Simulation summary

[transition-state theory on rev-vdW-DF2//r2SCAN+rVV10] TiN(111) ending in a complete oxygen layer at the would-be nitrogen sites, with every third O atom bonded to H, (1-ethyl-1,4-cyclohexadiene)(ethylbenzene)ruthenium adsorbed, 0.93 nm² slab cell, gas phase at 10 Pa (remark: not checked against measurements; crowded by its periodic images): common logarithm of the fraction of sites occupied by the intact molecule at equilibrium at 250 °C, disregarding reactions = -3.8
[transition-state theory on HSE06-D3(BJ)//r2SCAN+rVV10] methylated amorphous SiO2 (a model of SiOCH), with 2.8 Si-CH3 and 1.4 OH per nm², carrying the product of O-H* + WCl5 → O-WCl4* + HCl, H2 adsorbed, 1.45 nm² cell, gas at 10 Pa (remark: not checked against measurements; one patch of a glass that a learned potential made; the reference surface relaxed to a lower form; the slab may have a lower form): common logarithm of the fraction of sites occupied by the intact molecule at equilibrium at 250 °C, disregarding reactions = -6.8
[transition-state theory on r2SCAN+rVV10] a-HfO2 with an OH site density of 6.7 sites/nm², HfCl4 adsorbed on a full inhibitor layer of butylamine (bound by BuNH2 + OH* → C4H10N* + H2O; 4.2 per nm²), 1.19 nm² slab cell, gas phase at 10 Pa (remark: not checked against measurements; it binds more strongly between the inhibitors; one patch of a glass that a learned potential made; rates may be too high at low temperature; with estimated vibrations): common logarithm of the fraction of sites occupied by the intact molecule at equilibrium at 250 °C, disregarding reactions = -6.7